DFT results

Calculations on I substituting for Se (next to 3 Pt) in ZrPtSe4 (C2/m) (1 in 24) with rVV10 yield a ΔE_sub of 0.3 eV.

With HSE06, we obtain for YZrZn6 (P-6m2) an electronic density of states near the Fermi level (within about 0.4 eV) of 0.341 states/eV per atom.

Calculations on PtNiCo8Pd2Cu4 (I4/mmm) with MACE-MPA-0 (machine-learned potential) yield a Hill-averaged shear modulus G_H of 82.93 GPa, a VRH-averaged elastic modulus E of 214.5 GPa, a maximum zone-centre phonon frequency ω_max of the modelled cell of 242.3 cm^-1, an energy of mixing ΔE_mix (reference states: Cu2PdCo4Ni and Cu2PdCo4Pt, both in space group P4/mmm) of -3.249 meV/atom, a Poisson's ratio ν_H in the Hill approximation of 0.293 and an aggregate compressional wave velocity V_P of 5.267 km s⁻¹.

With SevenNet-0 (machine-learned potential), we obtain for Cs2BiF6 (Fm-3m) (remark: without LO-TO splitting) a highest phonon wavenumber at q = 0 (without LO–TO splitting) of 444 cm^-1.

Calculations on a neutral As-on-S antisite (site 1 of 2) in AgSAsO (P21) (32-atom cell, from the pure elements) with r2SCAN yield a defect formation enthalpy ΔH_f of 1.5 eV.

With LDA, we obtain for the (001) surface of FeKCl4 (P21/c) (9.7 Å thick) an IP of 7.2 eV.

With PBEsol, we obtain for the (010) surface of Pb5SSe2Te2 (I4mm) (9.3 Å thick) an EA of 3.9 eV.

With r²SCAN+rVV10, we obtain for the (110) surface of Cr5V3 (P4/mmm) (4.0 Å thick) an electron work function of 4.8 eV.

Calculations on a (110) film of NbPd2 (about 9 Å thick, with Ta for the outermost Nb) with vdW-DF3-opt1 yield an electron work function of 5.0 eV.

Calculations on a neutral Ti-on-Zn antisite in Zn2TiO4 (Fd-3m) (28-atom cell) with r2SCAN yield a cell spin magnetic moment of 2 Bohr magnetons and a maximum spin magnetic moment on a single atom of 1.001 Bohr magnetons.

With LDA, we obtain for a (001) film of ScAs (about 14 Å thick, with Lu for the outermost Sc) an electron work function of 4.4 eV.

With r²SCAN+rVV10, we obtain for neutral nitrogen on the carbon site in VTi2CN2 (I4/mmm) (30-atom supercell, elemental reference states) a defect formation enthalpy ΔH_f of -1.5 eV.

Calculations on Ni2Cu (I41/amd) with HISS yield a magnetization M of 0.6 μB per atom.

Calculations on the (11-20) surface of Mg2Cd2S3Te (P3m1) (8.4 Å film) with PET-OMat-S (machine-learned potential) yield an E_surf of 0.3 J/m^2.

With r2SCAN, we obtain for AlPd3 (P4/mbm) an electronic density of states near the Fermi level (within about 0.4 eV) of 0.540 states/eV per atom.

Calculations on BiSbOS2 (P4/nmm) with LDA yield a calculated max. energy gap near E_F of 0.343 eV and a calculated energy gap between occupied and unoccupied states of 0.343 eV.

With r²SCAN+D3(BJ), we obtain for ZnAg2Cl4 (I-4) (remark: doubtful: it includes the strain energy of another functional's geometry) a ΔE_f of -0.9 eV atom⁻¹.

With PBEsol+DMFT, we obtain for V3C (Cmcm) a highest long-lived on-site d-electron moment in the paramagnetic (PM) phase of 0.126 Bohr magnetons and a largest instantaneous d-shell moment m_inst of 1.822 Bohr magnetons.

Calculations on the (010) surface of SnRuCe (C2/m) (7.1 Å thick) with HSE06 yield an electronic density of states near the Fermi level (within about 0.2 eV) of 0.606 states/eV per atom.

With HISS, we obtain for the (100) surface of Au2RbPSe4 (I222) (12.8 Å thick) a calculated bandgap of 2.9 eV.

With HSE06, we obtain for the (100) surface of perovskite CoYbO3 (10.8 Å thick) (remark: 4f levels left out) an IP of 6.9 eV.

With HSE06, we obtain for RbNbI2Cl4 (P-1) (remark: doubtful: it includes the strain energy of another functional's geometry) an energy of mixing ΔE_mix (reference states: RbNbCl6 and RbNbI6, both in space group R-3) of 6.313 meV/atom.

With WC, we obtain for Sr2AgPdNi4Au4 (C2) (remark: doubtful: it includes the strain energy of another functional's geometry) a ΔE_f of -0.2 eV atom⁻¹.

With HSEsol, we obtain for the (10-10) surface of NiZrGe (P63mc) (7.1 Å thick) (remark: doubtful: it includes the strain energy of another functional's geometry) an E_surf of 2.6 J/m^2.

Calculations on gallium-site zinc in GaPtV6 (Pm-3) (1 out of 4) with PET-OMat-S (machine-learned potential) yield a ΔE_sub of 0.9 eV.

Calculations on a neutral fluorine vacancy (site 1 of 2) in Nb2F5 (Im-3m) (calculated in a cell of 42 atoms) with PBEsol (remark: doubtful: the average over energy may be far from the value at the Fermi level itself, and can even change the other way) yield an electronic density of states near the Fermi level (within about 0.4 eV) of 0.133 states/eV per atom.

Calculations on indium-site gallium (12-fold site) in In4Rh2Sc3 (P-6) (1 out of 12) with N12 yield an electronic density of states near the Fermi level (within about 0.4 eV) of 0.559 states/eV per atom.

Calculations on a (100) surface slab of Al2InZn2 (roughly 10 angstroms thick, using the ordered phase's crystallographic axes, outermost indium atoms replaced by thallium) with HSE06 yield a calculated bandgap of 0.0 eV.

With WC, we obtain for the (100) surface of Ag5F4Br (I4/m) (3.9 Å thick) an IP of 5.6 eV.

Calculations on ZnAgRhY3Mg3 (P-6) with PBEsol yield an electronic density of states near the Fermi level (within about 0.4 eV) of 0.728 states/eV per atom.

Calculations on the (100) surface of AgAs2 (P21/c) (11.7 Å thick) with PBEsol yield an E_surf of 0.3 J/m^2.

With r2SCAN, we obtain for the (100) surface of YTe2 (P4/nmm) (11.0 Å thick) an E_surf of 0.4 J/m^2.